{"formula": "Heusler UAu₂In", "xc": "PBEsol", "electron-phonon resistivity at 300 K [μΩ cm]": 75}